MoCr₅AlGa (space group Pmm2), 1/1 SL
functional: MACE-MPA-0 (machine-learned potential)
formation energy per atom: 0.0 eV per atom

Pd₄Ag₂ZnHg (space group P4/mmm), 1/1 SL
functional: PBEsol
formation energy per atom: -0.2 eV per atom

MoWCr₂Ni₂ (space group Pmma), 2/2 SL
functional: PBEsol
formation energy per atom: 0.0 eV per atom

Ca₂SiGeO₆ (space group Fm3̄m), 1/1 SL
functional: HSE06
formation energy per atom: -2.6 eV per atom

TiPdSi (space group Pnma)
functional: mBEEF
remark: doubtful: it includes the strain energy of another functional's geometry
formation energy per atom: -0.9 eV per atom

HfAuGeSi (space group P4/nmm)
functional: revTPSS
formation energy per atom: -0.4 eV per atom

MnCo₂Ga₄ (space group P4/mmm)
functional: LDA
remark: doubtful: it includes the strain energy of another functional's geometry
formation energy per atom: -0.3 eV per atom

HfNbSi₂C₄ (space group Pm), 2/2 SL
functional: PBEsol
formation energy per atom: 0.0 eV per atom

D022 NbAl3 (space group I4/mmm)
functional: PBEsol
formation energy per atom: -0.4 eV per atom

TiNbNi₂Cu₂ (space group P3̄m1)
functional: rev-vdW-DF2
remark: doubtful: it includes the strain energy of another functional's geometry
formation energy per atom: -0.2 eV per atom

Ag₂Au (space group P3̄m1)
functional: SCAN+rVV10
remark: doubtful: it includes the strain energy of another functional's geometry
formation energy per atom: 0.0 eV per atom

Cs₂AuCuSe₂ (space group C2/m)
functional: PBEsol
formation energy per atom: -0.7 eV per atom

InSnBi (space group P3m1)
functional: RPA@r²SCAN
remark: doubtful: it includes the strain energy of another functional's geometry
formation energy per atom: 0.1 eV per atom

BaMgBiH (space group P4/nmm)
functional: PBEsol
formation energy per atom: -0.7 eV per atom

Ba₆SnGeO₂ (space group P4/mmm), 1/1 SL
functional: BLYP+D3
remark: doubtful: it includes the strain energy of another functional's geometry
formation energy per atom: -1.7 eV per atom

Ta₂Pd (space group P4/nmm)
functional: r2SCAN
formation energy per atom: -0.3 eV per atom

TiIrRh (space group P2/m), 1 + 1 superlattice
functional: PBEsol
formation energy per atom: -0.7 eV per atom

Cs₂Tl₂NiPdSe₄ (space group Pmn2₁), 2/2 SL
functional: PBEsol
formation energy per atom: -0.6 eV per atom

Ru2BC (space group P-6m2), 4 + 4 superlattice
functional: MACE-MPA-0 (machine-learned potential)
formation energy per atom: 0.1 eV per atom

AuIn₂Sn₂Sb (space group P2/m), 1/1 SL
functional: PET-OMat-S (machine-learned potential)
formation energy per atom: 0.0 eV per atom

NbPd3 (space group Pmmn)
functional: PBEsol
formation energy per atom: -0.5 eV per atom

Zr₂Co₂Ni (space group Immm)
functional: PBEsol
formation energy per atom: -0.4 eV per atom

AgInSeTe (space group R3m)
functional: r2SCAN
formation energy per atom: -0.4 eV per atom

CdHgZn₄Se₂Te₄ (space group C222), 2/2 SL
functional: HSE06
formation energy per atom: -0.4 eV per atom